Formula, Space group, Theory, C13 [GPa], C33 [GPa], C44 [GPa], Orientationally averaged unscreened plasma frequency [eV], Basal-plane Drude plasma energy ħω_p [eV], c-axis Drude plasma frequency [eV]
rhombohedral barium palladium germanide Ba2PdGe, "R3m, rhombohedral", GGA-PBEsol, 3.78, 16.17, 1.49, 2.235, 2.588, 1.259